DFT results

amorphous InGaZnO4 with a low mass density of 4.75 g cm⁻³, Ga atom (bonded to 4 O; 2.12 Å from the defect) at an O vacancy (charge +2; the missing O was bonded to 2 In, 1 Ga and 1 Zn; nearest metals Ga at 2.1 Å, In at 2.2 Å, In at 2.7 Å, Zn at 2.9 Å and Ga at 3.1 Å)
functional: HSE06 on r²SCAN geometries
remark: such values missed their lab check; a learned potential made the glass; includes a lasting rearrangement of the glass
quadrupole coupling C_Q of ⁷¹Ga: 18.2 MHz